crystal, space group, system, functional, remark, result, measured
rutile tin dioxide, "P42/mnm, #136", "Si incorporated on the O sublattice, 1 in 16", HSE06, -, calculated widest gap near the Fermi level 1.700 eV; calculated gap between filled and empty levels 0.854 eV, undoped SnO2 (P42/mnm): band gap = 3.6 eV (bulk)
In6P2As3Sb (110) surface, "P2/m, #10", 6.9 Å film, LDA, doubtful: it includes the strain energy of another functional's geometry, surface energy 0.58 J/m2, -
Sn2Pb4S3Se3, "Cm, #8", "Tl incorporated on the Pb sublattice (site 1 of 4), 25% Tl", r2SCAN+SOC, -, calculated gap between filled and empty levels 0.000 eV, -
Cr4GeSe8, "F-43m, #216", "neutral vacancy on the Cr sublattice, 26-atom cell", r2SCAN, -, density of states within about 0.4 eV of the Fermi level 0.246 states/eV per atom; spin polarisation near the Fermi level 66.07 %; net spin moment of the cell 17.79 μB; largest spin moment on one atom 3.012 μB, -